{"compound": "the gas-phase reaction HfCl3 → HfCl2 + Cl", "method": "PBE0-D3(BJ)", "remark": "not checked against measurements", "bond dissociation energy at 298 K (as an enthalpy) [kJ/mol]": 507.9, "reaction entropy at 298 K and 1 bar [J/(mol K)]": 123}
{"compound": "reaction star-C4* → CCC* + C* on Al-terminated γ-TiAl(110)", "system": "star-C4: three bare carbon atoms around a fourth", "method": "harmonic transition-state theory on optB88-vdW//rev-vdW-DF2", "remark": "the same calculation in rev-vdW-DF2 missed its lab check on barriers", "lg(k_fwd/s⁻¹) at 200 °C": 2.6, "lg(k_fwd/s⁻¹) at 300 °C": 4.5, "lg(k_fwd/s⁻¹) at 400 °C": 5.9, "log10 of the site-normalized backward rate constant in s⁻¹ at unit coverages, 300 °C": 0.3}
{"compound": "cleavage by HF2⁻ in water of the Si–N bond of a corner Si(OH)-NH unit in the silicon nitride cage cluster Si4(NH)6 with its remaining corners capped by H", "system": "adduct-free direct pathway, 1 M etchant, 3 added explicit waters", "method": "LC-ωPBE-D3(BJ)/SMD//B3LYP-D4", "remark": "this method missed its lab check; ωB97M-V's Si-N barriers are far below those from measured etch rates", "ΔG‡ at 25 °C (maximum rise in G from the reactants or any prior minimum) [kJ/mol]": 33.1, "log10 of the Eyring rate constant per bond (s⁻¹) at 25 °C and 1 M etchant": 7.0}
{"compound": "gaseous Ru(NMe2)3⁺", "system": "singlet, cation of: tris(dimethylamido)ruthenium", "method": "PBE0-D3(BJ)//ωB97X-D3(BJ)", "singlet-to-triplet electronic energy change [eV]": 0.14}
{"compound": "XeF2 on an unsupported h-BN monolayer", "system": "0.74 intact molecules per nm²", "method": "r2SCAN+rVV10", "remark": "at best metastable, as a reacted form is lower in r2SCAN+rVV10", "shortest adsorbate-surface Xe(ads)···B(surf) contact (non-bonded) [Å]": 3.52, "largest-magnitude change in Xe-F bond length on adsorption (signed) [Å]": 0.005}
{"compound": "barium-doped HfO2 in the polar Pca2_1 phase, Ba on 3.12% of cation sites with compensating V_O on 1.56% of O sites", "system": "in-plane lattice fixed to the polar phase's (001) plane at -2% biaxial strain, most stable orientation of this phase, one Hf31BaO63 special quasirandom structure", "method": "r2SCAN+rVV10", "remark": "not checked against measurements", "ΔE relative to the polar Pca2_1 film [meV per formula unit]": -23.2}
{"compound": "second activated complex formed when an aqueous HF2⁻ ion cleaves the silicon–oxygen bond of the SiO2 model compound SiF3-OSiH3", "system": "3 further explicit waters, etchant at 1 mol/L, associative path; at this point: Si-F forms and 2 H transfers", "method": "ωB97M-V/SMD//B3LYP-D4", "Wiberg bond order between the central Si and the leaving O": 0.63, "IAO-derived charge of the silicon center [e]": 2.03, "net atomic charge of the leaving O from IAO population analysis [e]": -1.01, "Si-F Wiberg bond order (forming bond)": 0.07}
{"compound": "Y,Ce-codoped polar orthorhombic (Pca2_1) ZrO2 with Y on 12.5% and Ce on 6.25% of the cation sites and compensating vacancies on 3.12% of the O sites", "system": "fully relaxed, one Zr26Y4Ce2O62 SQS, lowest unconstrained polarization switching pathway found for 32 f.u.", "method": "r2SCAN+rVV10", "remark": "not checked against measurements; the polar phase is strongly distorted", "barrier height for polarization switching [meV per formula unit]": 8.3}
{"compound": "bare (010) surface of NiSi (space group Pnma, b < a and b < c)", "system": "intact adsorbed CF3COOH, coverage 0.89 × 10¹⁴ cm⁻²", "method": "r2SCAN on r2SCAN+rVV10 geometries", "remark": "the thin slab distorts; the surface is metastable, as it has a lower form; at best metastable, as a reacted form is lower", "work function (WF) of the surface with the adsorbed species [eV]": 4.93}
{"compound": "perovskite-structured SrHfO3", "system": "(111) layer biaxially strained by +2%, P21/c space group, pseudocubic axes a, b, c sorted from shortest to longest", "method": "PBEsol", "remark": "not checked against measurements", "unit-cell dimension a [Å]": 4.102, "b [Å]": 4.102, "lattice parameter c [Å]": 4.109, "V per formula unit [Å^3]": 69.09, "average bond angle at the anions bridging octahedra [degrees]": 157.2, "largest deviation of α, β or γ from 90° [degrees]": 1.4}
{"compound": "amorphous InGaZnO4 with a low mass density of 5.24 g cm⁻³", "system": "Ga atom (neighbours O at 1.88, 1.88 and 1.88 Å; H at 1.67 Å; nearest metal In at 3.07 Å; 1.67 Å from the defect) at an O vacancy holding one H (charge +1; as H on metal; the missing O was bonded to 1 In, 2 Ga and 1 Zn; nearest metals Ga at 2.0 Å, Ga at 2.0 Å, Zn at 2.1 Å, In at 2.4 Å and Zn at 3.7 Å)", "method": "r²SCAN", "remark": "such values missed their lab check; a learned potential made the glass; the structure isn't a minimum in HSE06", "C_Q (e²qQ/h) of ⁷¹Ga [MHz]": -11.2, "quadrupolar asymmetry": 0.75}
{"compound": "wolfram", "space_group": "Im-3m, cubic", "system": "Cd substituting for W at the unstable stacking fault for 1/2[11-1] slip on (112)", "method": "PBEsol on r2SCAN geometries", "remark": "not checked against measurements; the reference site may not be converged", "ΔE_seg (site adjacent to the fault plane, nearest position, negative = segregation favored) [eV]": -0.978}